Computed values

1. a 4-atom Ni cluster on bare Si(100), with buckled dimers (p(2×2)), lowest form found, unreacted with the surface: GGA-PBEsol (remark: the same calculation in r2SCAN+rVV10 missed its lab check; may include a change of the surface itself; an atom lies within the surface; the lowest form lies wholly beneath the top layer; rests on an intact structure that is metastable against reacting with the surface; the flat form may be barely stable, or a saddle; the flat form isn't level) cluster binding energy per atom vs. separated adatoms on the surface (positive = bound) -0.46 eV
2. supported cluster of 5 niobium atoms on bare β-Mo2N(001), lowest form found, unreacted with the surface: RPBE (remark: the same calculation in r2SCAN+rVV10 missed its lab check) cluster binding energy per atom vs. separated adatoms on the surface (positive = bound) 0.85 eV, detachment energy of one atom to an isolated adatom 0.88 eV, energy per atom relative to the bulk metal 0.94 eV, cohesive energy per atom of the adsorbed cluster, including its bonding to the surface, vs. free atoms (positive = bound) 5.45 eV
3. 4-atom Sb cluster on Ru(0001) covered by a full monolayer of H in fcc hollow sites, lowest form found, unreacted with the surface: GGA-PBEsol (remark: the same calculation in r2SCAN+rVV10 missed its lab check; includes the adatoms' reaction with the surface's H) cluster binding energy per atom vs. separated adatoms on the surface (positive = bound) -0.09 eV, detachment energy of one atom to an isolated adatom -0.24 eV
4. 4-atom Zn cluster on the Ir(111) surface, lowest form found, unreacted with the surface: RPBE (remark: the same calculation in r2SCAN+rVV10 missed its lab check; a larger cell may hold a lower, longer shape) cluster binding energy per atom vs. separated adatoms on the surface (positive = bound) 0.05 eV, detachment energy of one atom to an isolated adatom 0.02 eV, energy per atom relative to the bulk metal -0.49 eV, cohesive energy per atom of the adsorbed cluster, including its bonding to the surface, vs. free atoms (positive = bound) 1.23 eV, E_frag (2 + 2 atoms, fragments adsorbed) 0.24 eV
5. Ta_2 cluster on W(110) with a 1/2 ML (2×1) O overlayer in threefold hollows, lowest form found, including any reaction with the surface: r2SCAN+rVV10 (remark: this method missed its lab check; it reacts with the surface, and a lower structure may well be missing) cluster binding energy per atom vs. separated adatoms on the surface (positive = bound) 1.00 eV, energy per atom relative to the bulk metal 0.24 eV, cohesive energy per atom of the adsorbed cluster, including its bonding to the surface, vs. free atoms (positive = bound) 8.07 eV
6. Co_4 adsorbed on Cl-covered α-cristobalite SiO2(101) (4.9 Cl/nm²), lowest form found, unreacted with the surface: r2SCAN+rVV10 (remark: this method missed its lab check; an atom lies within the surface; may include a change of the surface itself; includes the cost of raising sunken adatoms to the surface; a lower flat form between the capping groups may have been missed; a much lower form may have been missed; rests on an intact structure that is metastable against reacting with the surface; the flat form may be barely stable, or a saddle) cluster binding energy per atom vs. separated adatoms on the surface (positive = bound) 1.31 eV, detachment energy of one atom to an isolated adatom 2.13 eV
7. a 3-atom Pt cluster on θ-TaN(0001), with a full layer of NH in the places of the next N, lowest form found, unreacted with the surface: r2SCAN+rVV10 (remark: this method missed its lab check; rests on an intact structure that is metastable against reacting with the surface; the program warned about an electronic state; the slab's magnetism may be an artefact; an idealized termination) cluster binding energy per atom vs. separated adatoms on the surface (positive = bound) 1.40 eV, detachment energy of one atom to an isolated adatom 2.39 eV, energy per atom relative to the bulk metal 2.71 eV, cohesive energy per atom of the adsorbed cluster, including its bonding to the surface, vs. free atoms (positive = bound) 3.40 eV
8. cluster of 6 aluminum atoms on adsorbate-free CoSi2(111) whose surface is a Si-Co-Si trilayer, lowest form found, unreacted with the surface: r2SCAN+rVV10 (remark: this method missed its lab check; a larger cell may hold a lower, longer shape) cluster binding energy per atom vs. separated adatoms on the surface (positive = bound) -0.66 eV, detachment energy of one atom to an isolated adatom -0.59 eV, energy per atom relative to the bulk metal -0.37 eV, cohesive energy per atom of the adsorbed cluster, including its bonding to the surface, vs. free atoms (positive = bound) 4.11 eV, E_frag (4 + 2 atoms, fragments adsorbed) -0.53 eV, E_frag (3 + 3 atoms, fragments adsorbed) -0.30 eV
9. a 5-atom Sn cluster on a free monolayer of MoS2, with one top S in 16 missing, lowest form found, unreacted with the surface: GGA-PBEsol (remark: the same calculation in r2SCAN+rVV10 missed its lab check; each separated part has a vacancy of its own) cluster binding energy per atom vs. separated adatoms on the surface (positive = bound) -0.33 eV, detachment energy of one atom to an isolated adatom 0.12 eV, E_frag (3 + 2 atoms, fragments adsorbed) 0.07 eV
10. Pt_2 on hydroxylated monoclinic HfO2(-111), terminal OH density 2.3 nm⁻², bridging OH density 2.3 nm⁻², lowest form found, unreacted with the surface: r2SCAN+rVV10 (remark: this method missed its lab check; rests on an intact structure that is metastable against reacting with the surface) cluster binding energy per atom vs. separated adatoms on the surface (positive = bound) -0.33 eV, detachment energy of one atom to an isolated adatom -0.67 eV, energy per atom relative to the bulk metal 2.56 eV, cohesive energy per atom of the adsorbed cluster, including its bonding to the surface, vs. free atoms (positive = bound) 3.55 eV
11. Rh_2/Si0.5Ge0.5(100)-p(2×2), bare, buckled dimers, lowest form found, including any reaction with the surface: r2SCAN+rVV10 (remark: this method missed its lab check; an atom lies within the surface; the lowest form lies wholly beneath the top layer; it reacts with the surface, and a lower structure may well be missing) cluster binding energy per atom vs. separated adatoms on the surface (positive = bound) 0.49 eV, energy per atom relative to the bulk metal 0.03 eV
12. clean ZrN(100) surface with an adsorbed Zn_4 cluster, lowest form found, unreacted with the surface: r2SCAN+rVV10 (remark: this method missed its lab check) cluster binding energy per atom vs. separated adatoms on the surface (positive = bound) 0.29 eV, detachment energy of one atom to an isolated adatom 0.60 eV, energy per atom relative to the bulk metal 0.46 eV, cohesive energy per atom of the adsorbed cluster, including its bonding to the surface, vs. free atoms (positive = bound) 1.22 eV, E_frag (2 + 2 atoms, fragments adsorbed) 0.60 eV
13. clean NiAl(110) surface with an adsorbed Au_2 cluster, lowest form found, unreacted with the surface: r2SCAN+rVV10 (remark: this method missed its lab check) cluster binding energy per atom vs. separated adatoms on the surface (positive = bound) 0.04 eV, detachment energy of one atom to an isolated adatom 0.08 eV, energy per atom relative to the bulk metal 0.13 eV, cohesive energy per atom of the adsorbed cluster, including its bonding to the surface, vs. free atoms (positive = bound) 3.69 eV
14. Zn_6 on F-terminated TiN(111), F filling every site of the next N layer, lowest form found, unreacted with the surface: r2SCAN+rVV10 (remark: this method missed its lab check; a larger cell may hold a lower, longer shape; an idealized termination) cluster binding energy per atom vs. separated adatoms on the surface (positive = bound) 0.35 eV, detachment energy of one atom to an isolated adatom 0.43 eV, energy per atom relative to the bulk metal 1.22 eV, cohesive energy per atom of the adsorbed cluster, including its bonding to the surface, vs. free atoms (positive = bound) 0.47 eV, E_frag (4 + 2 atoms, fragments adsorbed) 0.67 eV, E_frag (3 + 3 atoms, fragments adsorbed) 1.06 eV
15. Au_6 supported on β-Si3N4 (10-10) with 4.5 NH2 per nm² and 4.5 NH per nm², lowest form found, unreacted with the surface: GGA-PBEsol (remark: the same calculation in r2SCAN+rVV10 missed its lab check; may include a change of the surface itself) cluster binding energy per atom vs. separated adatoms on the surface (positive = bound) 1.50 eV, detachment energy of one atom to an isolated adatom 2.21 eV
16. Sb2 supported on 4H-SiC(0001) with one H bonded to every surface Si atom, lowest form found, unreacted with the surface: GGA-PBEsol (remark: the same calculation in r2SCAN+rVV10 missed its lab check; rests on an intact structure that is metastable against reacting with the surface) cluster binding energy per atom vs. separated adatoms on the surface (positive = bound) 1.72 eV, detachment energy of one atom to an isolated adatom 3.43 eV
17. clean InP(110) surface with an adsorbed Au_2 cluster, lowest form found, unreacted with the surface: r2SCAN+rVV10 (remark: this method missed its lab check) cluster binding energy per atom vs. separated adatoms on the surface (positive = bound) 0.55 eV, detachment energy of one atom to an isolated adatom 1.10 eV, energy per atom relative to the bulk metal 0.65 eV, cohesive energy per atom of the adsorbed cluster, including its bonding to the surface, vs. free atoms (positive = bound) 3.16 eV
18. Ti_n (n = 2) on bare rutile-phase TiO2(110), lowest form found, unreacted with the surface: r2SCAN+rVV10 (remark: this method missed its lab check; the intact adatom is only metastable; rests on an intact structure that is metastable against reacting with the surface; depends on the slab's thickness) cluster binding energy per atom vs. separated adatoms on the surface (positive = bound) -0.22 eV, detachment energy of one atom to an isolated adatom -0.44 eV
19. clean TiC(100) surface with an adsorbed Bi_2 cluster, lowest form found, unreacted with the surface: RPBE (remark: the same calculation in r2SCAN+rVV10 missed its lab check) cluster binding energy per atom vs. separated adatoms on the surface (positive = bound) 0.52 eV, detachment energy of one atom to an isolated adatom 1.03 eV, cohesive energy per atom of the adsorbed cluster, including its bonding to the surface, vs. free atoms (positive = bound) 2.17 eV
20. a 6-atom Zn cluster on monolayer 1T-HfS2, lowest form found, unreacted with the surface: HSE06+D3(BJ)//r2SCAN+rVV10 (remark: the same calculation in r2SCAN+rVV10 missed its lab check; a larger cell may hold a lower, longer shape; the program warned about an electronic state) cluster binding energy per atom vs. separated adatoms on the surface (positive = bound) 0.37 eV, cohesive energy per atom of the adsorbed cluster, including its bonding to the surface, vs. free atoms (positive = bound) 0.74 eV, E_frag (4 + 2 atoms, fragments adsorbed) 1.03 eV
21. a 3-atom Mg cluster on bare RuO2(110), lowest form found, unreacted with the surface: r2SCAN+rVV10 (remark: this method missed its lab check; rests on an intact structure that is metastable against reacting with the surface; the slab's magnetism may be an artefact) cluster binding energy per atom vs. separated adatoms on the surface (positive = bound) -0.11 eV, detachment energy of one atom to an isolated adatom -0.28 eV, energy per atom relative to the bulk metal -1.60 eV, cohesive energy per atom of the adsorbed cluster, including its bonding to the surface, vs. free atoms (positive = bound) 3.42 eV
22. Zn_6 on hydroxylated α-Al2O3(0001) (15.3 bridging OH nm⁻²), lowest form found, unreacted with the surface: rev-vdW-DF2 (remark: the same calculation in r2SCAN+rVV10 missed its lab check) cluster binding energy per atom vs. separated adatoms on the surface (positive = bound) 0.15 eV, detachment energy of one atom to an isolated adatom 0.14 eV, energy per atom relative to the bulk metal 0.78 eV, cohesive energy per atom of the adsorbed cluster, including its bonding to the surface, vs. free atoms (positive = bound) 0.32 eV, E_frag (3 + 3 atoms, fragments adsorbed) 0.55 eV
23. clean GaAs(110) surface with an adsorbed Mg_5 cluster, lowest form found, unreacted with the surface: r2SCAN+rVV10 (remark: this method missed its lab check; the flat form isn't level) cluster binding energy per atom vs. separated adatoms on the surface (positive = bound) 0.10 eV, energy per atom relative to the bulk metal 0.09 eV, cohesive energy per atom of the adsorbed cluster, including its bonding to the surface, vs. free atoms (positive = bound) 1.73 eV, E_frag (3 + 2 atoms, fragments adsorbed) 0.80 eV
24. clean TaC(100) surface with an adsorbed Sb_2 cluster, lowest form found, unreacted with the surface: r2SCAN+rVV10 (remark: this method missed its lab check; the flat form may be barely stable, or a saddle) cluster binding energy per atom vs. separated adatoms on the surface (positive = bound) -0.54 eV, detachment energy of one atom to an isolated adatom -1.09 eV, cohesive energy per atom of the adsorbed cluster, including its bonding to the surface, vs. free atoms (positive = bound) 2.83 eV
25. a 3-atom Ti cluster on bare tetragonal W2N(001), of the β-Mo2N type, lowest form found, unreacted with the surface: RPBE (remark: the same calculation in r2SCAN+rVV10 missed its lab check; the intact adatom is only metastable; rests on an intact structure that is metastable against reacting with the surface; the surface is metastable, as it has a lower form) cluster binding energy per atom vs. separated adatoms on the surface (positive = bound) 0.20 eV, detachment energy of one atom to an isolated adatom 0.39 eV
26. 4-atom Mg cluster on the Ta(110) surface, lowest form found, unreacted with the surface: r2SCAN+rVV10 (remark: this method missed its lab check; a larger cell may hold a lower, longer shape) cluster binding energy per atom vs. separated adatoms on the surface (positive = bound) -0.05 eV, detachment energy of one atom to an isolated adatom -0.05 eV, energy per atom relative to the bulk metal -0.49 eV, cohesive energy per atom of the adsorbed cluster, including its bonding to the surface, vs. free atoms (positive = bound) 2.31 eV, E_frag (2 + 2 atoms, fragments adsorbed) -0.09 eV
27. cluster of 2 W atoms on the 2×1-reconstructed Ge(100) surface with one H adsorbed on each dimer atom, lowest form found, including any reaction with the surface: GGA-PBEsol (remark: the same calculation in r2SCAN+rVV10 missed its lab check; an atom lies within the surface; includes the cost of raising sunken adatoms to the surface; it reacts with the surface, and a lower structure may well be missing) cluster binding energy per atom vs. separated adatoms on the surface (positive = bound) 0.28 eV
28. a 6-atom Au cluster on monolayer MoSe2, lowest form found, unreacted with the surface: rev-vdW-DF2 (remark: the same calculation in r2SCAN+rVV10 missed its lab check) cluster binding energy per atom vs. separated adatoms on the surface (positive = bound) 1.31 eV, detachment energy of one atom to an isolated adatom 2.10 eV, energy per atom relative to the bulk metal 1.11 eV, cohesive energy per atom of the adsorbed cluster, including its bonding to the surface, vs. free atoms (positive = bound) 2.26 eV, E_frag (4 + 2 atoms, fragments adsorbed) 1.56 eV, E_frag (3 + 3 atoms, fragments adsorbed) 2.37 eV
29. a 4-atom Ti cluster on Ag(111), lowest form found, unreacted with the surface: RPBE (remark: the same calculation in r2SCAN+rVV10 missed its lab check) cluster binding energy per atom vs. separated adatoms on the surface (positive = bound) 1.09 eV, detachment energy of one atom to an isolated adatom 1.31 eV, energy per atom relative to the bulk metal 1.57 eV, cohesive energy per atom of the adsorbed cluster, including its bonding to the surface, vs. free atoms (positive = bound) 3.24 eV, E_frag (2 + 2 atoms, fragments adsorbed) 1.87 eV
30. Ti_4 on single-layer MoTe2, lowest form found, unreacted with the surface: rev-vdW-DF2 (remark: the same calculation in r2SCAN+rVV10 missed its lab check; rests on an intact structure that is metastable against reacting with the surface) cluster binding energy per atom vs. separated adatoms on the surface (positive = bound) 1.25 eV, detachment energy of one atom to an isolated adatom 1.34 eV, energy per atom relative to the bulk metal 2.12 eV, cohesive energy per atom of the adsorbed cluster, including its bonding to the surface, vs. free atoms (positive = bound) 3.27 eV, E_frag (2 + 2 atoms, fragments adsorbed) 2.92 eV
31. 4-atom Re cluster on clean TiSi2(001) in the C54 structure, lowest form found, unreacted with the surface: RPBE (remark: the same calculation in r2SCAN+rVV10 missed its lab check; rests on an intact structure that is metastable against reacting with the surface; the thin slab distorts; the surface is metastable, as it has a lower form) cluster binding energy per atom vs. separated adatoms on the surface (positive = bound) 0.85 eV, detachment energy of one atom to an isolated adatom 2.07 eV, energy per atom relative to the bulk metal 1.20 eV, cohesive energy per atom of the adsorbed cluster, including its bonding to the surface, vs. free atoms (positive = bound) 5.84 eV, E_frag (2 + 2 atoms, fragments adsorbed) 2.07 eV
32. 6-atom Bi nanocluster on a single-layer 1T-SnS2 nanosheet, lowest form found, unreacted with the surface: r2SCAN+rVV10 (remark: this method missed its lab check; the intact adatom is only metastable) cluster binding energy per atom vs. separated adatoms on the surface (positive = bound) 1.48 eV, detachment energy of one atom to an isolated adatom 1.30 eV